With Stillinger-Weber (force field), we obtain for Zn₄SSe₂Te in #82 a lowest optical phonon at the zone centre (negative if imaginary) of 113.2 cm⁻¹.
Calculations on Hg3S2Se in I-4m2 with PET-MAD-S 1.6 (machine-learned potential) yield a lowest optical phonon at the zone centre (negative if imaginary) of 21.93 cm⁻¹.
Experimentally, K2GeF6 (P-3m1) has a refractive index of 1.383 (single crystal, at 589 nm, in the basal plane). With DFT-PBEsol, we obtain for K2GeF6 in P-3m1 a lowest optical phonon at the zone centre (negative if imaginary) of 75.13 cm⁻¹, a mean electronic relative permittivity of 2.103, a long-wavelength refractive index (mean over directions) of 1.450 and a birefringence (extraordinary less ordinary index) of -0.014.
Calculations on a freestanding sheet of ordered GaTe₀.₅Se₀.₅ with MACE-MPA-0 (machine-learned potential) yield a lowest optical phonon at the zone centre (negative if imaginary) of 47.88 cm⁻¹.
With PET-MAD-S 1.6 (machine-learned potential), we obtain for TiRuIrAl in #99 (+3% axial strain along [001] at fixed cross-section) a lowest optical phonon at the zone centre (negative if imaginary) of 120.4 cm⁻¹.
With MACE-MPA-0 (machine-learned potential), we obtain for Li₆PtPb₂ in #189 a lowest optical phonon at the zone centre (negative if imaginary) of 13.67 cm⁻¹.
With PET-OMat-S (machine-learned potential), we obtain for Ni₂PCl in #156 a lowest optical phonon at the zone centre (negative if imaginary) of 67.98 cm⁻¹.
Calculations on BaSrNb₂O₆ in #123 with MACE-MPA-0 (machine-learned potential) yield a lowest optical phonon at the zone centre (negative if imaginary) of 40.28 cm⁻¹.
Calculations on L12 PdAu₃ in #221 (uniaxial strain ∥ [001]: +1.5%) with PET-OMat-S (machine-learned potential) yield a lowest optical phonon at the zone centre (negative if imaginary) of 83.94 cm⁻¹.
With Stillinger-Weber (force field), we obtain for CdZnSSe in #156 (biaxial ε∥ = +2%, (0001) plane) a lowest optical phonon at the zone centre (negative if imaginary) of 92.84 cm⁻¹.
With PET-OMAD-S+D3(BJ) (machine-learned potential), we obtain for ZrRuN2 in R-3m (+1% biaxial strain in the (0001) plane) a lowest optical phonon at the zone centre (negative if imaginary) of 119.6 cm⁻¹.
With DFT-PBE, we obtain for AlSi₃ in #187 a lowest optical phonon at the zone centre (negative if imaginary) of -41.69 cm⁻¹.
With PET-OMat-S (machine-learned potential), we obtain for Zr2AgNi in P4/mmm a lowest optical phonon at the zone centre (negative if imaginary) of 95.38 cm⁻¹.
With PBE+D3(BJ), we obtain for ordered In₀.₅Ga₀.₅Se in #160 a lowest optical phonon at the zone centre (negative if imaginary) of 46.08 cm⁻¹.
With DFT-PBEsol, we obtain for TlGaSSe in #160 a lowest optical phonon at the zone centre (negative if imaginary) of 45.18 cm⁻¹.
With PET-MAD-S 1.6 (machine-learned potential), we obtain for CuAu-I ordered In₀.₅Ga₀.₅As in #115 a lowest optical phonon at the zone centre (negative if imaginary) of 66.44 cm⁻¹.
With PET-MAD-S 1.6 (machine-learned potential), we obtain for In₂GaAl₂P₅ in #8 a lowest optical phonon at the zone centre (negative if imaginary) of 62.06 cm⁻¹.
With DFT-PBEsol, we obtain for fluorite-type CoSi2 in Fm-3m (+2.4% uniaxial strain along [111]) a lowest optical phonon at the zone centre (negative if imaginary) of 324.0 cm⁻¹.
With rVV10, we obtain for WMoO6 in P21/m a lowest optical phonon at the zone centre (negative if imaginary) of 43.71 cm⁻¹.
Calculations on Cd4PTe2Br in Pmm2 with PW91 yield a lowest optical phonon at the zone centre (negative if imaginary) of 23.17 cm⁻¹.
Calculations on Sn2GeSi in P-4m2 (-1.5% biaxial strain in the (001) plane, other dimensions held) with PET-OMat-S (machine-learned potential) yield a lowest optical phonon at the zone centre (negative if imaginary) of 52.83 cm⁻¹.
With DFT (LDA), we obtain for Ge2Si in Fm-3m a lowest optical phonon at the zone centre (negative if imaginary) of 138.7 cm⁻¹.
Calculations on 2H-WSe2 in P63/mmc with GFN1-xTB (tight binding) yield a lowest optical phonon at the zone centre (negative if imaginary) of 23.73 cm⁻¹.
With PET-OMAD-S (machine-learned potential), we obtain for Mg₂GaVP₄ in #82 (biaxial ε∥ = +2%, (100) plane) a lowest optical phonon at the zone centre (negative if imaginary) of 87.45 cm⁻¹.
With PET-OMAD-S (machine-learned potential), we obtain for ordered Na₀.₅Li₀.₅C in #44 (biaxial ε∥ = +1%, (010) plane) a lowest optical phonon at the zone centre (negative if imaginary) of 150.0 cm⁻¹.
With PET-OMat-S (machine-learned potential), we obtain for NiAl (nickel monoaluminide) in #123 (using the TiAl cell parameters) a lowest optical phonon at the zone centre (negative if imaginary) of 43.62 cm⁻¹.
Calculations on Al2PN in P-4m2 with DFT-r2SCAN yield a lowest optical phonon at the zone centre (negative if imaginary) of 226.5 cm⁻¹.
With DFT-PBE, we obtain for Sn₂AuIn in #225 a lowest optical phonon at the zone centre (negative if imaginary) of 38.71 cm⁻¹.
Calculations on KInF4 in I-4m2 with DFT-PBEsol yield a lowest optical phonon at the zone centre (negative if imaginary) of -148.5 cm⁻¹.
With PET-MAD-S 1.6 (machine-learned potential), we obtain for GaBAsSb in Pmm2 a lowest optical phonon at the zone centre (negative if imaginary) of 103.4 cm⁻¹.
With DFT-PBEsol, we obtain for PtCuNi in F-43m a lowest optical phonon at the zone centre (negative if imaginary) of 149.5 cm⁻¹.
With PET-OMAD-S (machine-learned potential), we obtain for IrPt₂Te₆ in #12 a lowest optical phonon at the zone centre (negative if imaginary) of 48.72 cm⁻¹.